First-principles data

| crystal | case | functional | remark | result |
|---|---|---|---|---|
| step in which adsorbed Al(CH₃)₂Cl₂ and adsorbed TaCl₄ react to give adsorbed Ta(CH₃)Cl₄ and adsorbed Al(CH₃)Cl₂ on Al-terminated Al₃Ta(110) | - | rev-vdW-DF2 | the saddle is only one stage's, and another may be higher; DFT didn't follow the whole path; further bonds break past the saddle | length of the breaking Al-C bond in the transition state 3.35 Å; C–Ta distance in the transition state, forming bond 2.27 Å; ν_imag of the transition state (magnitude, slab frozen) 27 cm^-1; net Bader charge on the adsorbate in the activated complex -2.23 e; zero-point vibrational energy correction to the forward reaction barrier 0.03 eV |
| Al(CH₃)₃Cl* → Al(CH₃)₂Cl* + CH₃* on Al-terminated θ-CuAl₂(001) | - | rev-vdW-DF2 | the saddle has no imaginary mode on a rigid slab; an earlier saddle may be higher | length of the breaking Al-C bond in the transition state 2.80 Å; net Bader charge on the adsorbate in the activated complex -1.02 e; zero-point vibrational energy correction to the forward reaction barrier 0.01 eV |
| CH₃CH(CH₂)CH₃ ligand loss from Al(CH₃CH(CH₂)CH₃)(Me-amd)* to give Al(Me-amd)* and CH₃CH(CH₂)CH₃* on the Al/Ni termination of NiAl(110) | Me-amd: N,N'-dimethylacetamidinate | rev-vdW-DF2 | - | length of the breaking Al-C bond in the transition state 3.06 Å; ν_imag of the transition state (magnitude, slab frozen) 62 cm^-1; net Bader charge on the adsorbate in the activated complex 0.18 e; zero-point vibrational energy correction to the forward reaction barrier -0.06 eV |
| surface scission of the Al–CH₃CH(CH₂)CH₃ bond, Al(CH₃CH(CH₂)CH₃)* → Al* + CH₃CH(CH₂)CH₃*, on Al₃Sc(111) with mixed Al/Sc termination | - | rev-vdW-DF2 | - | length of the breaking Al-C bond in the transition state 3.03 Å; ν_imag of the transition state (magnitude, slab frozen) 77 cm^-1; net Bader charge on the adsorbate in the activated complex -0.38 e; zero-point vibrational energy correction to the forward reaction barrier -0.07 eV |